Calculated properties

Q: What does HSE06 give for Si on Al's site next to interstitial H in theta-Al2O3 (C2/m) (charge +1, spin 1/2, on the Al site with 4 O at a mean 1.77 Å, about C1 symmetry, nucleus: Al with 6 O at 1.86 to 1.99 Å, 4.0 Å from the atom with the most spin) (remark: this charge is never the stable one; the isotropic part lacks core polarization)?
A: The principal ²⁷Al hyperfine coupling of smallest magnitude is 17.5 MHz, the intermediate-magnitude principal component of A(²⁷Al) is 17.6 MHz and the largest-magnitude principal value of the ²⁷Al hyperfine tensor is 22.3 MHz.

Q: What does HSE06 give for the Hf–Hf complex (Hf_Al–Hf_Al) in AlN (charge +1, spin 1/2, about Cs symmetry, nucleus: Al with 4 N at 1.85 to 1.90 Å, 3.24 Å from the atom with the most spin) (remark: the isotropic part lacks core polarization)?
A: The principal ²⁷Al hyperfine coupling of smallest magnitude is 12.0 MHz, the intermediate-magnitude principal component of A(²⁷Al) is 12.5 MHz and the largest-magnitude principal value of the ²⁷Al hyperfine tensor is 15.0 MHz.